DFT results

Formula & Symmetry & Functional & Result \\
\hline
Sr$_2$CrVO$_6$ & Fm-3m, No. 225 & r2SCAN+U & computed minimum direct band gap 1.16 eV \\
SrAl & P63/mmc & r2SCAN+rVV10 & Sr-site V$_{zz}$ -0.18 ×10²¹ V/m²; EFG asymmetry parameter η at the Sr site 0.00; magnitude of the Sr quadrupole coupling constant 1.35 MHz; max. NQR freq. (Sr) 0.225 MHz \\
monoclinic Tl2CeGeSe4 & P2/m & r2SCAN+rVV10 & electron band mass 23.00 m_e \\
Mg$_2$Al$_3$Sn & R-3m, No. 166 & DFT-r2SCAN & Fermi-level DOS including spin-orbit effects 0.42 per eV per atom \\